| formula | symmetry | system | theory | remark | work function [eV] |
|---|---|---|---|---|---|
| tetragonal intermetallic Cr4Al (110) surface | I4/m, tetragonal | 4.5 Å thin film | rMGGAC | doubtful | 3.92 |
| tetragonal strontium molybdenum nickel phosphide (SrMoNiP2) | I-4m2, tetragonal | (100)-oriented surface, 7.8 Å thin film | HSE06 | - | 3.95 |